First-principles data

unmodified gold (111), ordered monolayer of the thiol C10H5F17S (R-SH → RS* + ½ H2, R = 1H,1H,2H,2H-perfluorodecyl), molecules packed at 2.75 per nm², 1 to a cell; r²SCAN+rVV10 on rev-vdW-DF2 geometries (remark: not checked against measurements; without the metal adatoms that real thiolates bind; without the herringbone reconstruction); ΔE_rxn per molecule (vs uncoated surface + gas, negative if favourable): -1.57 eV
clean α-Al₂O₃(0001) surface, ordered monolayer of the phosphonic acid C12H11O3P (R-PO(OH)2 → RPO3H* + H*, R = biphenyl-4-yl, H* on a surface anion), molecules packed at 3.41 per nm², 2 to a cell; BEEF-vdW on rev-vdW-DF2 geometries (remark: not checked against measurements; protons moved, so the layer isn't quite the equation's product; includes a rearrangement of the surface); ΔE_rxn per molecule (vs uncoated surface + gas, negative if favourable): -3.64 eV
bare TiN(100), ordered monolayer of the thiol C10H5F17S (R-SH → RS* + ½ H2, R = 1H,1H,2H,2H-perfluorodecyl), 3.2 molecules per nm², 2 per cell; BEEF-vdW on rev-vdW-DF2 geometries (remark: not checked against measurements); ΔE_rxn per molecule (vs uncoated surface + gas, negative if favourable): -1.83 eV; bare-surface work function Φ_0: 3.14 eV
unmodified ruthenium (0001), ordered monolayer of the carboxylic acid C12H24O3 (R-COOH → RCOO* + ½ H2, R = 11-hydroxyundecyl), molecules packed at 5.29 per nm², 1 to a cell; BEEF-vdW on rev-vdW-DF2 geometries (remark: not checked against measurements); ΔE_rxn per molecule (vs uncoated surface + gas, negative if favourable): -1.81 eV; bare-surface work function Φ_0: 5.23 eV
bare (111) surface of Cu₂O, ordered monolayer of the thiol C8H18S (R-SH → RS* + H*, R = octyl, H* on a surface anion), molecules packed at 4.84 per nm², 3 to a cell; optB88-vdW on rev-vdW-DF2 geometries (remark: not checked against measurements; a non-stoichiometric surface may be more stable; the molecules pull a cation off the surface, and may etch it); ΔE_rxn per molecule (vs uncoated surface + gas, negative if favourable): -2.57 eV
unmodified molybdenum (110), ordered monolayer of the carboxylic acid C7H6O2 (R-COOH → RCOO* + ½ H2, R = phenyl), molecules packed at 3.58 per nm², 1 to a cell; BEEF-vdW on rev-vdW-DF2 geometries (remark: not checked against measurements; a carboxylate has bent over, and binds through its carbon too); ΔE_rxn per molecule (vs uncoated surface + gas, negative if favourable): -1.99 eV
unmodified tungsten (110), ordered monolayer of the alkyne C8H6 (R-C≡CH → RCC* + ½ H2, R = phenyl), molecules packed at 4.72 per nm², 2 to a cell; r²SCAN+rVV10 on rev-vdW-DF2 geometries (remark: not checked against measurements); ΔE_rxn per molecule (vs uncoated surface + gas, negative if favourable): -4.30 eV; bare-surface work function Φ_0: 5.02 eV
bare monoclinic HfO2(001), ordered monolayer of the thiol C8H18S (R-SH → RS* + H*, R = octyl, H* on a surface anion), 2.53 molecules per nm², 2 per cell; rev-vdW-DF2 (remark: not checked against measurements; includes a rearrangement of the surface); ΔE_rxn per molecule (vs uncoated surface + gas, negative if favourable): -2.14 eV; energy change per unit area on reaction of the gas with the uncoated surface (negative if energy is released): -5.4 eV/nm²
bare (001) surface of the monoclinic polymorph of WO₃, ordered monolayer of the alcohol C4H10O (R-OH → RO* + H*, R = butyl, H* on a surface anion), molecules packed at 3.69 per nm², 2 to a cell; rev-vdW-DF2 (remark: not checked against measurements; protons moved, so the layer isn't quite the equation's product); ΔE_rxn per molecule (vs uncoated surface + gas, negative if favourable): -1.51 eV; energy change per unit area on reaction of the gas with the uncoated surface (negative if energy is released): -5.6 eV/nm²
bare Cu(111), ordered monolayer of the carboxylic acid C9H18O2 (R-COOH → RCOO* + ½ H2, R = octyl), 5.21 molecules per nm², 2 per cell; rev-vdW-DF2 (remark: not checked against measurements); ΔE_rxn per molecule (vs uncoated surface + gas, negative if favourable): -1.19 eV; energy change per unit area on reaction of the gas with the uncoated surface (negative if energy is released): -6.2 eV/nm²; bare-surface work function Φ_0: 5.07 eV
unmodified cobalt (0001), ordered monolayer of the alcohol C8H18O (R-OH → RO* + ½ H2, R = octyl), molecules packed at 4.76 per nm², 1 to a cell; optB88-vdW on rev-vdW-DF2 geometries (remark: not checked against measurements); ΔE_rxn per molecule (vs uncoated surface + gas, negative if favourable): -1.66 eV
α-quartz SiO2(0001) with 9.7 geminal silanols per nm², ordered monolayer of the aminosilane C22H49NSi (O-H* + R-SiMe2(NMe2) → O-SiMe2R* + HNMe2, R = octadecyl), 3.25 molecules per nm², 2 per cell; r²SCAN+rVV10 on rev-vdW-DF2 geometries (remark: not checked against measurements); ΔE_rxn per molecule (vs uncoated surface + gas, negative if favourable): -1.44 eV